{"compound": "NbHf3C4", "space_group": "Pmmm", "method": "MACE-MPA-0 (machine-learned potential)", "shear modulus (VRH average) [GPa]": 200.8, "Hill-averaged Young's modulus [GPa]": 490.8, "VRH Poisson's ratio": 0.222, "polycrystalline longitudinal elastic wave velocity v_l [km/s]": 7.006, "S-wave velocity of the polycrystalline material [km/s]": 4.189, "θ_D^el [K]": 598.4}
{"compound": "Ti3Mo2Rh", "space_group": "#123", "method": "PET-OMAD-S (machine-learned potential)", "ΔH_f [eV per atom]": -0.37}
{"compound": "ScInTe3", "space_group": "#11", "method": "r2SCAN+D3(BJ)+SOC", "mean atomic volume [Å3/atom]": 33.6}
{"compound": "Rh2PtNiAl4", "space_group": "#166", "system": "shear strain of +4.5% between the [1-100] and [0001] directions", "method": "MACE-MPA-0 (machine-learned potential)", "remark": "without LO-TO splitting", "highest-frequency Γ mode without LO–TO splitting [cm^-1]": 320}
{"compound": "RbKMgH4", "space_group": "#107", "system": "under 10 GPa pressure", "method": "PBEsol+D4", "lowest zone-center optical phonon frequency (negative if imaginary) [cm^-1]": 115.8, "mean electronic dielectric constant ε_∞": 3.635, "mean long-wavelength refractive index": 1.907, "double refraction (n_e − n_o)": -0.022}
{"compound": "ZrTi2Pd3Zn6", "space_group": "Imm2", "method": "WC", "mean atomic volume [Å3/atom]": 14.7}
{"compound": "MgZnSSe", "space_group": "#160", "method": "DSH", "computed minimum direct band gap [eV]": 3.697}
{"compound": "ordered InAs0.25P0.75", "space_group": "#221", "method": "GFN1-xTB (tight binding)", "remark": "without LO-TO splitting", "highest-frequency Γ mode without LO–TO splitting [cm^-1]": 277}